Computed values

With RPBE on r2SCAN geometries, we obtain for germanium on an aluminum site at an antiphase domain boundary lying on (110) in RuAl (Pm-3m) (displacement vector 1/2[1-11], after lateral displacement from the ideal structure) (remark: not checked against measurements) a ΔE_seg (site adjacent to the fault plane, nearest position, negative = segregation favored) of 0.087 eV and a ΔE_seg (most favorable site near the fault, negative = segregation favored) of 0.014 eV. With PBEsol on r2SCAN geometries, we obtain for Y substituting for W at the (112) coherent twin boundary in W (Im-3m) (remark: not checked against measurements; the reference site may not be converged) a ΔE_seg (site adjacent to the fault plane, nearest position, negative = segregation favored) of -0.175 eV and a ΔE_seg (most favorable site near the fault, negative = segregation favored) of -0.232 eV. Calculations on As on N's site at the coherent twin boundary on (111) in BN (F-43m) (a rotation twin, charge 0) with HSE06 on r2SCAN geometries (remark: not checked against measurements) yield a ΔE_seg (site adjacent to the fault plane, nearest position, negative = segregation favored) of -0.167 eV. Calculations on the Ir vacancy at the top of the slip by 1/6[11-2] on (111) in Ir (Fm-3m) with DFT (r2SCAN) (remark: not checked against measurements) yield a ΔE_seg (site adjacent to the fault plane, nearest position, negative = segregation favored) of -0.129 eV.